DFT results

1. Bi2TaNbO8 (space group Pm), -1.5% uniaxial strain along [100]: DFT-PBEsol lattice constant a 4.492 Å, lattice constant b 3.213 Å, lattice constant c 11.44 Å, density 8.249 g/cm³, mean distance to the nearest neighbour 2.048 Å, shortest distance from Ta to its first shell of neighbours 1.901 Å
2. orthorhombic Co2 Mn2 N1 (space group Cmmm), +1% strain applied along the [100] axis: DFT-PBE lattice constant a 5.794 Å, lattice constant b 6.459 Å, lattice constant c 2.806 Å, density 7.646 g/cm³, mean distance to the nearest neighbour 1.914 Å, shortest distance from N to its first shell of neighbours 1.879 Å